Computed values

At the hybrid DFT (HSE06) level, Al3 La3 Pd1 Si2 [P-62m, #189] shows a theoretical band-gap energy of 0.00 eV.

According to DFT (r2SCAN), Bi1 Na2 Rb1 [Fm-3m, #225] has a theoretical band-gap energy of 0.53 eV.

At the TASK level, Hf1 In1 Li1 Pd1 [F-43m, #216] (remark: doubtful: the run may have ended in a false, metastable or unconverged electronic or spin state) shows a theoretical band-gap energy of 0.00 eV.

According to vdW-DF3-opt2, AlB2-type BaGa2 [P6/mmm, #191] has a theoretical band-gap energy of 0.00 eV.

According to hybrid DFT (HSE06), IrIn2 [C2/m] (+3% biaxial strain in the (001) plane) has a theoretical band-gap energy of 0.00 eV.

According to DFT (r2SCAN), sinoite (Si2N2O) (+4.5% equibiaxial strain in (001)) has a theoretical band-gap energy of 4.97 eV.

At the hybrid DFT (HSE06) level, C5 V1 W4 [P-6m2, #187] shows a theoretical band-gap energy of 0.00 eV.

According to DFT (PBEsol), Ru5 Ti2 W1 [Fmm2, #42] (lattice fixed to that of WMo2Ru5) has a theoretical band-gap energy of 0.00 eV.

According to LDA (VWN), Ni5Pb [R32] has a theoretical band-gap energy of 0.00 eV.

According to DFT (LDA), Cs1 Nb1 O3 [P4mm, #99] has a theoretical band-gap energy of 1.58 eV.

Measurements on unstrained GaN (zincblende, F-43m) find a band gap of 3.3 eV (0 K, direct). At the DFT (PBEsol) level, cubic GaN (+0.75% uniaxial deformation along [111]) shows a theoretical band-gap energy of 1.69 eV.

According to mBJ, Cd1 Cs1 Cu1 Se2 [Cmme, #67] has a theoretical band-gap energy of 2.23 eV.

At the HISS level, Ca1 La2 O6 Zr1 [R3, #146] shows a theoretical band-gap energy of 6.75 eV.

According to evGW@r2SCAN, Si5 Sn1 [I-4m2, #119] ([001] axis strained by +3%, remaining dimensions unchanged) has a theoretical band-gap energy of 0.87 eV.

According to hybrid DFT (HSE06), C1 Hf1 Nb1 Sn1 [P6_3mc, #186] has a theoretical band-gap energy of 0.00 eV.

According to r2SCAN+rVV10, W6PbGe2P3 [Cmm2] has a theoretical band-gap energy of 0.00 eV.